formula & space group & case & functional & 100 × F$_{cubic}$/F$_{harmonic}$ at classical thermal displacements & percent of heat-carrying phonon scattering due to four-phonon processes & percentage contribution of tunneling to thermal conductivity \\
\hline
ZnRuSbO$_6$ & P4$_2$nm & T/K = 600 & r²SCAN & 20 & 10 & 11 \\
FeCo & Fd$\bar{3}$m & T/K = 300 & r²SCAN & 12 & 21 & 1 \\
LaAgMgTe$_3$ & P2$_1$/m & T/K = 300 & r2SCAN+rVV10 & 22 & 9 & 16 \\
RuGa$_3$ & P4$_2$/mnm & T/K = 300 & r²SCAN & 14 & 7 & 4 \\
YMoB$_4$ & Pbam & T/K = 600 & r²SCAN & 16 & 3 & 3 \\
Mg$_2$SeS & I$\bar{4}$2d & T/K = 600 & r²SCAN & 30 & 17 & 4 \\
GeP & R3m & at 600 K & r2SCAN+rVV10 & 21 & 20 & 0.00 \\
Rb$_2$NaPaTe$_4$ & P2/m & T/K = 300 & r2SCAN+rVV10 & 24 & 14 & 8 \\
NaSmS2 & R-3m & at 300 K & r²SCAN & 20 & 10 & 2 \\
Hf2N2S & P-3m1 & at 300 K & r²SCAN & 13 & 5 & 1 \\
K2NiF4-type Sr$_2$MnO$_4$ & - & T/K = 600 & r2SCAN+U & 20 & 11 & 8 \\
Sr4AlRuO8 & Cmmm & at 300 K & r²SCAN & 14 & 7 & 5 \\
Ba2Cu(PO4)2 & C2/m & at 600 K & r²SCAN & 20 & 28 & 21 \\
SrAgAs & P6$_3$/mmc & T/K = 300 & r²SCAN & 22 & 14 & 3 \\
CaSn$_2$N$_2$ & R$\bar{3}$m & T/K = 600 & r2SCAN+rVV10 & 24 & 8 & 4 \\
PbMnO(BO$_3$) & Pnma & T/K = 600 & r2SCAN+U & 19 & 15 & 32 \\
TiGeMoO$_6$ & P$\bar{3}$1c & T/K = 300 & r2SCAN+U & 13 & 4 & 8 \\
Ba$_2$FeSbS$_5$ & Pnma & T/K = 600 & r2SCAN+rVV10 & 28 & 8 & 21 \\
Ba$_8$SrSb$_6$ & R$\bar{3}$ & T/K = 300 & r2SCAN+rVV10 & 20 & 12 & 18 \\
B2 RhAl & Pm$\bar{3}$m & T/K = 300 & r²SCAN & 14 & 5 & 0.00 \\
Sr$_2$LaSbO$_6$ & P2$_1$/c & T/K = 300 & r²SCAN & 15 & 12 & 18 \\
melilite-type Nd$_2$Be$_2$SiO$_7$ & - & T/K = 600 & r²SCAN & 20 & 10 & 18 \\
gamma2-Mn$_5$Al$_8$ & R3m & T/K = 600 & r²SCAN & 23 & 16 & 42 \\
SiTe2 & P21/c & at 300 K & r2SCAN+rVV10 & 18 & 10 & 4 \\